- In5AgNa [P4/mmm]: DFT-PBEsol D_calc 6.90 g/cm³, DOS(EF) 0.36 per eV per atom
- SiSeS [Pna2_1]: r2SCAN+rVV10 compression modulus 30 GPa
- ThRaN2 [P6_3/mmc]: hybrid DFT (HSE06) computed band gap 1.23 eV
- MgS [F-43m]: DFT (r2SCAN) static εr 6.2 [lab value: MgS (rock salt, Fm-3m): static permittivity 11]
- Cu4BaRaAs4 [Cmmm]: DFT (r2SCAN) D_calc 7.10 g/cm³, formation energy with respect to competing phases 7 meV/atom, cohesive energy 3.63 eV atom⁻¹, DOS(EF) 0.47 per eV per atom
- ZnNa2SiSe4 [I-42m]: DFT (r2SCAN) formation energy with respect to competing phases 38 meV/atom
- NbSe2Cl2 [C2/m]: r2SCAN+rVV10 E_form -1.17 eV atom⁻¹
- kotulskite (palladium monotelluride), wavelength: 633, thickness: 10: r2SCAN, from the optical spectrum ωp,intra 5.77 eV